CaMg8Ir4 in I4/mmm was studied in r2SCAN, where its Mg–Ir nearest-neighbor distance equals 2.70 Å and its Ca–Mg nearest-neighbor distance equals 2.99 Å.
Ni3(AsO4)2 in P-1 was studied in r²SCAN+U, where its As–O nearest-neighbor distance equals 1.68 Å and its Ni–O nearest-neighbor distance equals 1.93 Å.
Within r²SCAN+U, MgFeGe2O6 in C2/c is found to have a Ge–O nearest-neighbor distance of 1.71 Å, a Mg–O nearest-neighbor distance of 2.02 Å and a Fe–O nearest-neighbor distance of 2.08 Å.
Within r2SCAN, Li4GeRuO6 in C2 is found to have a Ge–O nearest-neighbor distance of 1.90 Å, a Ru–O nearest-neighbor distance of 1.99 Å and a Li–O nearest-neighbor distance of 2.04 Å.
C14H8Cl2N2O in P-1 was studied in r²SCAN+rVV10, where its C–H nearest-neighbor distance equals 1.08 Å, its C–N nearest-neighbor distance equals 1.30 Å, its C–O nearest-neighbor distance equals 1.34 Å, its distance between nearest carbon atoms equals 1.38 Å and its C–Cl nearest-neighbor distance equals 1.73 Å.
Within r2SCAN, ZrPd2Zn in Pmmn is found to have a Pd–Zn nearest-neighbor distance of 2.69 Å and a Zr–Pd nearest-neighbor distance of 2.74 Å.
Within r2SCAN, ordered Ba2.5Sr0.5Ag2 in C2/m is found to have a Sr–Ag nearest-neighbor distance of 3.42 Å and a Ba–Ag nearest-neighbor distance of 3.43 Å.
Sr2ZnP in Amm2 was studied in r²SCAN+rVV10, where its Zn–P nearest-neighbor distance equals 2.66 Å, its Sr–P nearest-neighbor distance equals 3.18 Å and its Sr–Zn nearest-neighbor distance equals 3.20 Å.
Ca3Ni2In7 in Cmmm was studied in r2SCAN, where its Ni–In nearest-neighbor distance equals 2.51 Å and its Ca–In nearest-neighbor distance equals 3.28 Å.
YCoP in I41md was studied in r2SCAN, where its Co–P nearest-neighbor distance equals 2.23 Å and its Y–Co nearest-neighbor distance equals 2.90 Å.
C8H16Cl3N4S2Sb in P-1 was studied in r²SCAN+rVV10, where its Sb–Cl nearest-neighbor distance equals 2.55 Å.
Within r2SCAN, RbIF6 in R-3 is found to have an I–F nearest-neighbor distance of 2.00 Å and a Rb–F nearest-neighbor distance of 2.97 Å.
Ni14RhAu in Amm2 was studied in r2SCAN, where its distance between nearest nickel atoms equals 2.43 Å, its Ni–Au nearest-neighbor distance equals 2.51 Å and its Ni–Rh nearest-neighbor distance equals 2.51 Å.
Zr4CuSb7 in P4bm was studied in r2SCAN, where its Cu–Sb nearest-neighbor distance equals 2.60 Å and its Zr–Sb nearest-neighbor distance equals 2.96 Å.
Within r2SCAN, Ca3MgSn12 in P4/mmm is found to have a Mg–Sn nearest-neighbor distance of 3.26 Å, a distance between nearest tin atoms of 3.26 Å and a Ca–Sn nearest-neighbor distance of 3.33 Å.
Within r2SCAN, Mg2HfZrN4 in P2/m is found to have a Hf–N nearest-neighbor distance of 2.20 Å, a Zr–N nearest-neighbor distance of 2.22 Å and a Mg–N nearest-neighbor distance of 2.28 Å.